## Cu2O(100) with 5.6 bridging OH per nm² (a model of copper's native oxide), reaction O-H* + TiCl4 → O-TiCl3* + HCl, 1.43 nm² cell
r2SCAN+rVV10 results
H-Cl distance at the transition state (a bond that the reaction forms): 1.72 Å
Ti-O distance at the transition state (a bond that the reaction forms): 1.89 Å
O-H distance at the transition state (a bond that the reaction breaks): 1.08 Å
Ti-Cl distance at the transition state (a bond that the reaction breaks): 3.14 Å
lower bound on the transition state's imaginary frequency: 76 cm-1

## Re on Mo's site in free-standing monolayer MoS2 (2H) under 4% biaxial tension
HSE06 results
remark: such sites, shapes and spins missed their lab check
net spin moment (charge +1): 0.0 μB
distance from the Re atom to its nearest neighbour, S (charge +1): 2.40 Å
Bader charge of the Re atom (charge +1): 1.08 e
net spin moment (charge 0): 1 μB
distance from the Re atom to its nearest neighbour, S (charge 0): 2.39 Å
Bader charge of the Re atom (charge 0): 1.10 e

## wurtzite CdS (P63mc), interstitial Co
r2SCAN+rVV10 with HSE06 band edges results
remark: a lower state may be missing; less sure for a partly filled d or f shell
transition level above valence band (+2/+1): 0.84 eV
transition level below conduction band (+2/+1): 1.39 eV

## gaseous SnH(OMe)3, name: hydridotrimethoxotin
binary-encounter-Bethe (BEB) theory on Hartree-Fock orbitals with an ωB97M-V threshold results
remark: not checked against measurements
electron-impact ionization rate coefficient (Maxwellian electrons, kT = 2 eV): 2.1e-16 m³/s
electron-impact ionization rate coefficient (Maxwellian electrons, kT = 3 eV): 2e-15 m³/s
electron-impact ionization rate coefficient (Maxwellian electrons, kT = 5 eV): 1.6e-14 m³/s
electron-impact ionization rate coefficient (Maxwellian electrons, kT = 10 eV): 9.5e-14 m³/s

## Si(100)-(2×1), with one OH and one H on each dimer, and every OH on the same side of the row, O atom (in Cl2MoO2; bonded to Mo, and to Si of the surface) of reacted MoO2Cl2 (inserted into a surface Si-Si bond), coverage 0.85 per nm²
r2SCAN on r2SCAN+rVV10 geometries results
remark: other products may be lower
Bader charge of O (ground state): -1.30 e

## the aqueous conversion of [PbCl3]⁻ (trigonal pyramidal, singlet) to [PbCl3(H2O)]⁻ (seesaw, singlet), balanced by liquid water
PBE0-D3(BJ)/SMD//B3LYP-D4 with no outer waters results
remark: not checked against measurements
standard Gibbs energy change at 25 °C: 27.2 kJ/mol

## gaseous SnF4(NH3), name: amminetetrafluorotin
r2SCAN-D4//ωB97X-D3(BJ) results
remark: not checked against measurements
vertical ionization energy: 12.31 eV
adiabatic ionization energy (the cation is in loosely held pieces): 10.58 eV
vertical electron affinity: 0.62 eV
adiabatic electron affinity: 1.52 eV
anion vertical detachment energy: 2.87 eV

## OH-terminated amorphous HfO2 (6.7 OH nm⁻²), C atom (in C11H24HfN3; bonded to 3 H and N; one of 6 alike) of reacted HfCp(NMe2)3 (split into C9H17HfN2 (on O) and C2H7N (with H from the slab, with no bond to the surface)), surface coverage 0.84 nm⁻²
r2SCAN+rVV10 results
remark: one small patch, and a learned potential made the glass; other products may be lower
shortest bond length C-H: 1.09 Å
longest bond length C-H: 1.11 Å
bond length C-N: 1.45 Å
height above the adsorbate-free surface's top heavy atom: 1.4 Å